DFT results

Ti2TaSb (P4/mmm)
functional: PET-OMAD-S (machine-learned potential)
B_0: 129 GPa

MgTiRhGa (F-43m)
functional: DFT-PBEsol
B_0: 143 GPa

SrCaGe (F-43m)
functional: PBEsol0
B_0: 32 GPa

TaAuCuZn (F-43m)
functional: hybrid DFT (HSE06)
B_0: 170 GPa

VB2 (R-3m)
functional: DFT-PBEsol
B_0: 252 GPa
experimental value: VB2 (P6/mmm): bulk modulus = 322 GPa

Zn3HgSSeTe2 (Cm)
functional: Stillinger-Weber (force field)
B_0: 68 GPa

Ba2Ag2O3 (C2/m)
functional: DFT-PBEsol
B_0: 50 GPa

In3BP4 (P-4m2)
functional: DFT (r2SCAN)
B_0: 80 GPa

Cs3AuBr2 (I4/mmm)
functional: DFT-PBEsol
B_0: 12 GPa

Al2CS (P-4m2)
functional: PET-OMat-S (machine-learned potential)
B_0: 112 GPa

Hf2N2Se (Immm)
functional: MACE-MPA-0 (machine-learned potential)
B_0: 104 GPa

TaZnBi (I4/mmm)
functional: hybrid DFT (HSE06)
B_0: 84 GPa